First-principles data

* NbAu2 in I4/mmm: DFT-PBEsol (remark: without LO-TO splitting) highest-frequency Γ mode without LO–TO splitting 199 1/cm
* CZTSe in Fmm2: DFT (r2SCAN) a-axis length 8.051 angstrom, cell length b 8.053 angstrom, lattice constant c 11.42 angstrom, calculated density 5.628 g cm⁻³, mean NN distance 2.439 angstrom, average distance d_avg from Sn to the 4 nearest atoms 2.586 angstrom [experiment: Cu2ZnSnSe4 (tetragonal): density 5.69 g/cm³ (calculated from X-ray cell)]
* Ni3AgSn3 in Cm: r2SCAN+rVV10 (remark: doubtful: it includes the strain energy of another functional's geometry) formation enthalpy -0.06 eV atom⁻¹
* Föppl-structure lithium peroxide, Ag dopant on a Li site (AgLi) (site 2 of 2), substituted fraction x = 1/16: PET-OMat-S+D3(BJ) (machine-learned potential) substitutional energy 6.02 eV
* Rb2NaP in P63/mmc, (10-10) surface, 9.1 Å film: DFT (r2SCAN) ionization energy 2.10 eV
* ZrSe2I2, 2D sheet: HSE12s calculated largest eigenvalue gap in the neighborhood of the Fermi level 2.152 eV, calculated HOMO-LUMO energy gap ΔEHL 2.152 eV
* TiRu4Si3 in Pmmm: DFT-PBEsol formation enthalpy -0.77 eV atom⁻¹
* InGa2B2Sb5(11-20) surface in R3m, d_slab = 4.1 Å: hybrid DFT (HSE06) calculated band-gap energy 1.64 eV
* Ta2Pd in Fmmm: r2SCAN+SOC average DOS within approximately ±0.2 eV of the Fermi level 0.765 states/eV per atom, average vF 4.518 10⁵ m/s
* HfZrSnS6 in R3: r2SCAN+D3(BJ)+SOC mh* (harmonic average over directions) 0.882 m0
* HfZn3AlGa2 in C2/m: OFR2 average DOS within approximately ±0.4 eV of the Fermi level 0.292 states/eV per atom
* Sc4CoZnGa2 in R-3m, neutral Ga-on-Sc antisite (14-fold site), 32-atom cell: DFT (r2SCAN) average outward displacement of the defect's nearest neighbors -0.045 angstrom, maximum host-atom displacement 0.069 angstrom